Q: What does rev-vdW-DF2//r2SCAN+rVV10 give for the reaction O-H* + MoO2Cl2 → O-MoO2Cl* + HCl at a full inhibitor layer of acetic acid (bound by AcOH + OH* → C2H3O2* + H2O; 3.4 per nm²) on non-crystalline SiO₂ with 4.1 surface OH groups per square nanometer (1.45 nm² surface unit cell) (remark: not checked against measurements; one patch of a glass that a learned potential made; the slab has a lower form)?
A: The transition-state energy referenced to the reactants at infinite separation is 0.79 eV, the barrier height measured from the adsorbed state is 1.40 eV, the reaction energy to the adsorbed products, relative to the separated reactants is 0.14 eV and the energy of the separated products relative to the separated reactants is 0.49 eV.

Task: estimate the HSE06-D3(BJ)//r2SCAN+rVV10 result for the reaction Ru(tmm)(CO)3 → Ru(tmm)(CO)2* + CO (Ru(tmm)(CO)3 = tricarbonyl(trimethylenemethane)ruthenium) at a full inhibitor layer of methanesulfonic acid (bound by MeSO3H + NH2* → CH3SO3* + NH3; 3.4 per nm²) on amorphous Si₃N₄ with surface densities of 4.3 NH₂ and 4.3 NH per nm² (1.16 nm² surface unit cell) (remark: not checked against measurements; from a constrained structure, not a true saddle; its edge-sharing tetrahedra may be unusually reactive; one patch of a glass that a learned potential made; the slab has a lower form).
Answer: transition-state energy referenced to the reactants at infinite separation 3.23 eV, barrier height measured from the adsorbed state 3.91 eV and TS energy on the inhibited surface relative to that on the uninhibited surface, each at its best site 2.39 eV

Task: estimate the ωB97M-V//r2SCAN+rVV10 result for the reaction O-[C6H11]* + Ru(EtCp)2 → O-Ru(EtCp)* + [C6H11]EtCp (Ru(EtCp)2 = bis(ethylcyclopentadienyl)ruthenium) at a full inhibitor layer of 3-hexyne (bound by hexyne + H* → C6H11*; 2.5 per nm²) on amorphous HfO2 with 6.7 OH per nm² (1.19 nm² cell) (remark: not checked against measurements; an unconfirmed saddle; one patch of a glass that a learned potential made).
Answer: transition-state energy referenced to the reactants at infinite separation 3.08 eV and barrier height measured from the adsorbed state 3.98 eV

Q: What does ωB97M-V//r2SCAN+rVV10 give for the reaction SiH4 → SiH3* + H* on non-crystalline Al₂O₃ with 7.2 surface OH groups per square nanometer (1.11 nm² surface unit cell) (remark: r2SCAN+rVV10 missed its lab check on barriers; one patch of a glass that a learned potential made; the slab has a lower form)?
A: The transition-state energy referenced to the reactants at infinite separation is 0.59 eV.

Q: What does optB88-vdW//r2SCAN+rVV10 give for the reaction O-H* + Hf(NMe2)4 → O-Hf(NMe2)3* + HNMe2 (Hf(NMe2)4 = tetrakis(dimethylamido)hafnium) at a full inhibitor layer of acetic acid (bound by AcOH + OH* → C2H3O2* + H2O; 4.5 per nm²), less one molecule per cell, on hydroxylated m-ZrO₂(1̄11) surface (4.5 bridging OH/nm²) (1.33 nm² surface unit cell) (remark: not checked against measurements; from a constrained structure, not a true saddle)?
A: The transition-state energy referenced to the reactants at infinite separation is -1.33 eV and the TS energy on the inhibited surface relative to that on the uninhibited surface, each at its best site is 0.89 eV.

Task: estimate the r2SCAN+rVV10 result for the reaction Ru(chd)(CO)3 → Ru(chd)(CO)2* + CO* (Ru(chd)(CO)3 = tricarbonyl(1,3-cyclohexadiene)ruthenium) at a full inhibitor layer of butanethiol (bound by BuSH → C4H9S* + ½ H2; 5.7 per nm²) on bare Ru(0001) (1.57 nm² cell) (remark: not checked against measurements; from a constrained structure, not a true saddle; the inhibitors move aside, over an unknown barrier; the top may be a constrained point on the way into the layer).
Answer: transition-state energy referenced to the reactants at infinite separation 2.88 eV and TS energy on the inhibited surface relative to that on the uninhibited surface, each at its best site 6.95 eV

Q: What does rev-vdW-DF2//r2SCAN+rVV10 give for the reaction Mo(CO)6 → Mo(CO)5* + CO* at a full inhibitor layer of 1,3-dimethylimidazol-2-ylidene (bound by IMe → C5H7N2* + ½ H2; 2.6 per nm²) on clean molybdenum (110) surface (1.54 nm² surface unit cell) (remark: not checked against measurements; an unconfirmed saddle; the inhibitors move aside, over an unknown barrier)?
A: The transition-state energy referenced to the reactants at infinite separation is 1.18 eV, the barrier height measured from the adsorbed state is 1.63 eV and the TS energy on the inhibited surface relative to that on the uninhibited surface, each at its best site is 5.80 eV.

Task: estimate the optB88-vdW//r2SCAN+rVV10 result for the reaction Ru(chd)(CO)3 → Ru(chd)(CO)2* + CO* (Ru(chd)(CO)3 = tricarbonyl(1,3-cyclohexadiene)ruthenium) at a full inhibitor layer of butanal (bound by butanal → C4H7O* + ½ H2; 5.6 per nm²), less one molecule per cell, on TiN (100), bare (1.78 nm² surface unit cell) (remark: not checked against measurements).
Answer: transition-state energy referenced to the reactants at infinite separation 1.14 eV, TS energy on the inhibited surface relative to that on the uninhibited surface, each at its best site 1.88 eV and reaction energy to the adsorbed products, relative to the separated reactants 0.59 eV

Task: estimate the rev-vdW-DF2//r2SCAN+rVV10 result for the reaction HfCp(NMe2)3 → Hf(C5H5)(NMe2)2* + NMe2* (HfCp(NMe2)3 = (cyclopentadienyl)tris(dimethylamido)hafnium) at a full inhibitor layer of 1,2,4-triazole (bound by triazole → C2H2N3* + ½ H2; 5.4 per nm²) on bare Cu(111) (1.48 nm² cell) (remark: not checked against measurements; a lower path may exist; an unconfirmed saddle; the inhibitors move aside, over an unknown barrier).
Answer: transition-state energy referenced to the reactants at infinite separation 1.27 eV, barrier height measured from the adsorbed state 2.47 eV and TS energy on the inhibited surface relative to that on the uninhibited surface, each at its best site 1.47 eV

Q: What does rev-vdW-DF2//r2SCAN+rVV10 give for the reaction Hf(NMe2)4 → Hf(NMe2)3* + NMe2* (Hf(NMe2)4 = tetrakis(dimethylamido)hafnium) at a full inhibitor layer of ethanethiol (bound by EtSH → C2H5S* + ½ H2; 6.1 per nm²) on clean tungsten (110) surface (1.48 nm² surface unit cell) (remark: not checked against measurements; from a constrained structure, not a true saddle; the inhibitors move aside, over an unknown barrier)?
A: The transition-state energy referenced to the reactants at infinite separation is 3.61 eV, the barrier height measured from the adsorbed state is 4.03 eV and the TS energy on the inhibited surface relative to that on the uninhibited surface, each at its best site is 6.61 eV.